Calculated properties

Task: estimate the RPBE result for Pd diffusion in bulk hcp Ru (remark: the same calculation in r2SCAN missed its lab check).
Answer: energy of the substitutional Pd above the most stable state of Pd there 0.00 eV and energy of the pair of substitutional Pd and a vacancy on Ru sites above the most stable state of Pd there 2.43 eV

Q: What does RPBE give for Pd migration along the Σ5 (310)[001] symmetric tilt grain boundary in fcc Cu (remark: the same calculation in r2SCAN missed its lab check)?
A: The energy of the substitutional Pd above the most stable state of Pd there is 0.00 eV, the energy of the pair of substitutional Pd and a vacancy on Cu sites above the most stable state of Pd there is 0.59 eV and the energy of the Pd interstitial or interstitialcy above the most stable state of Pd there is 0.26 eV.